Simulation summary

crystal  space group  system  method  remark  result
tetragonal BaPdTe  I41md  H_i, in the growth that favours it most  r2SCAN+rVV10 with HSE06 band edges  -  formation energy with the Fermi level at midgap 0.60 eV
hexagonal Sr6GaN5  P63/mcm  (10-11) slab, top layer a half-occupied layer of GaN, then Sr  r²SCAN  -  offset of occupied surface levels above the VB edge 0.19 eV; mean of the two principal surface stresses (tension positive) 0.1 N/m
cubic HoTl3  Pm-3m  (111) slab, top layer HoTl3, then HoTl3  r²SCAN  -  outward relaxation of surface Ho atoms relative to the slab center -0.21 Å; outward relaxation of surface Tl atoms relative to the slab center 0.26 Å
magnesia  -  Ti_Mg-F_O associate  HSE  -  total spin moment for q = +3 0 Bohr magnetons; total spin moment for q = +2 1 Bohr magnetons; total spin moment for q = +1 2 Bohr magnetons; total spin moment for q = 0 3 Bohr magnetons
BaZnO2  P3121  K on Ba's site  r2SCAN with HSE06 band edges  further charges may be stable  unpaired-electron count n_unp at a net charge of 0 1; unpaired-electron count n_unp at a net charge of -1 0.00
monoclinic lanthanum diselenide  P21/c  F_Se, site 4e at 0.5 0.68 0.38, in the growth that favours it most  r2SCAN+rVV10 with HSE06 band edges  further charges may be stable  formation energy with the Fermi level at midgap 1.04 eV
orthorhombic Hf3O3N2  Cmcm  V_N, in the growth that favours it most  r2SCAN with HSE06 band edges  further charges may be stable  ΔE_f(q = -3) with the Fermi energy at the VBM 16.21 eV
trigonal CsK2Ho(PO4)2  P-3m1  V_O, site 2d at 1/3 2/3 0.92  r2SCAN with HSE06 band edges  further charges may be stable; 4f levels left out  ε(2+/+) − E_v 1.46 eV; E_c − ε(2+/+) 5.34 eV; ε(+/0) − E_v 2.52 eV; E_c − ε(+/0) 4.28 eV
orthorhombic Sc2SeS2  Immm  Cl_S, in the growth that favours it most  r2SCAN with HSE06 band edges  -  formation energy with the Fermi level at midgap -0.23 eV
monoclinic La2Si3O9  C2/m  (001) slab, top layer a half-occupied layer of O, then 2 O and Si  r²SCAN  -  surface formation energy 0.99 J m-2
monoclinic SrYBS4  P21/m  (110) slab, top layer B, then a half-occupied layer of S and 2 S, from the bulk band edges  r²SCAN  -  ionization energy 5.87 eV
monoclinic rubidium dihydrogen phosphite  P21/c  C_O, site 4e at 0.33 0.13 0.76  r2SCAN with HSE06 band edges  -  ε(2+/+) − E_v 2.98 eV; E_c − ε(2+/+) 5.12 eV; ε(+/0) − E_v 3.03 eV; E_c − ε(+/0) 5.07 eV; ε(0/-) − E_v 3.41 eV; E_c − ε(0/-) 4.69 eV